Computed values

HSE06 on r²SCAN+rVV10 geometries run on monolayer SnTe (SnS type), structural relaxation initialized in a polar state (remark: not checked against measurements) finished: 2D polarisation P∥ parallel to the layer = 218 pC/m, effective charge per metal atom averaged over the polar displacement = 6.4 e